Calculated properties

crystal & space group & case & theory & remark & result \\
\hline
organosilicate glass (SiCOH) with CH3/Si = 2/3 (Si₂₇C₁₈O₄₅H₅₄ model) & - & one H2 molecule, in the limiting constriction of one cell, whose centre lies 2.01 Å from the nearest atom of the undistorted network, shortest contact 2.38 Å for H···H & r2SCAN+rVV10 & the glass is a bond-switching model; the top is approximate, as no saddle converged & distance covered in the barrier-crossing hop 3.3 angstrom; largest net atomic displacement in the glass network on barrier crossing 0.7 angstrom; Em of that single hop from its higher-energy site (coarser settings) 0.01 eV; single-hop migration barrier from the deeper site (coarser settings) 0.06 eV \\
cubic Ir3 Sn7 & Im-3m, No. 229 & r2SCAN-relaxed structure & LAK + Boltzmann transport with a constant mean free path & the same calculation in r2SCAN missed its lab check; its Fermi surface is small, so slight doping could change this greatly & Hall carrier density at 295 K from the absolute value of the average Hall coefficient 0.00992 ×10²² cm⁻³; Hall mobility at 295 K divided by the mean free path in nm 12.4 cm²/(V s) \\
amorphous phase of In-Ga-Zn-O with 2:1:1 cation stoichiometry & - & In atom (bonded to 7 O; to 6 O without the defect; 2.71 Å from the defect) at interstitial H (charge -1; as a hydroxyl; nearest metals Ga at 2.4 Å, In at 2.7 Å, In at 2.7 Å, In at 2.8 Å and In at 2.8 Å) & r2SCAN meta-GGA & not checked against measurements; a learned potential made the glass; metals trap two of the electrons, and in HSE06 such forms are almost never as stable as charge +1; without the cell's charged background, about 0.2 eV higher per unit of positive charge; with the core hole its sign may differ & In 1s BE shift (initial state only) vs. mean In BE of the defect-free film -0.05 eV; ΔEB(In 1s, initial state) with respect to the same site in the defect-free cell -0.15 eV \\
gaseous AlHFCl⁺ & - & doublet, cation of: chlorofluorohydridoaluminium & ωB97X-D3(BJ) & - & q_Hirshfeld(Al) 0.97 e; q_Hirshfeld(H) 0.10 e; q_Hirshfeld(F) -0.21 e; q_Hirshfeld(Cl) 0.14 e; Hirshfeld atomic spin population of aluminum 0.18; Hirshfeld atomic spin population of hydrogen 0.39 \\
methylated a-SiO₂ representing SiOCH, with surface densities of 2.8 nm⁻² for Si-CH₃ and 1.4 nm⁻² for OH & - & (1-ethyl-1,4-cyclohexadiene)(ethylbenzene)ruthenium adsorbed on a full inhibitor layer of (dimethylamino)trimethylsilane (bound by SiMe3(NMe2) + H* → SiC3H9* + C2H7N; 0.7 per nm²), supercell area of 1.45 nm² & r2SCAN+rVV10 & crowded by its periodic images; one patch of a glass that a learned potential made; the slab may have a lower form & closest approach of the molecule's H to any surface O atom 2.59 angstrom; height of the precursor Ru atom above the topmost heavy atom of the undisturbed layer 0.7 angstrom; net Bader charge of the adsorbed molecule 0.01 e \\
amorphous SiBCN with 8% H (modelled as Si28B24N54C8H10) & - & reaction Si-C + H2 → Si-H + H-C of one molecule with one Si-C bond, at one 1.96 Å bond picked as typical, with the attacked Si bonded to 3 N and 1 C, and the leaving C to 1 B and 3 Si at angles of 80°, 108° and 134° to the bond & rev-vdW-DF2 on r2SCAN+rVV10 geometries & the same calculation in r2SCAN+rVV10 missed its lab check on reaction energies; the glass is a bond-switching model; other bonds change too; this glass's gap and easiest reactions may be those of defects & energy of the product minus that of the free molecule plus the empty glass 0.63 eV \\
rutile TiO2 with 2 La for Ti and 1 O vacancy in 8 formula units & - & lowest arrangement found, (001) film at 0% biaxial strain, space group P1, the ideal rutile cell's axes a ≤ b & r2SCAN+rVV10 & not checked against measurements; the rutile cell is partly reconstructed; undoped rutile TiO2 comes out much too soft; includes local shifts around the defects & site-averaged Ti polar displacement δa 0.028 angstrom; site-averaged Ti polar displacement δb 0.021 angstrom; mean polar displacement Δ_Ti along c 0.057 angstrom; formal-charge ionic polarization 8.8 μC/cm² \\
isolated Mo adatom on a pseudomorphic Au monolayer on W(110) & - & - & DFT (PBEsol) & not checked against measurements; the added element's arrangement is assumed & lowest hopping diffusion barrier 0.434 eV; activation energy for adatom exchange with a surface atom 0.616 eV \\